Simulation summary

When a surface Rh atom (bonded to 9 Rh, and to N and Si of the adsorbate; 0.1 Å above the adsorbate-free surface's top heavy atom) beside reacted SiH(NMe2)3 (split into C6H18N3Si (on Rh) and H (on Rh)) on pristine rhodium (111) substrate (coverage 1.01 per nm²) is calculated with PBEsol ΔSCF on r2SCAN+rVV10 geometries (remark: its lab check passed, but had no case like this; other products may be lower), the binding energy of the Rh 3d5/2 photoemission line (zero at the Fermi level, calibrated using one measured line) is 307.18 eV and the Rh 3d5/2 chemical shift referenced to the substrate's own Rh 3d5/2 line is -0.04 eV.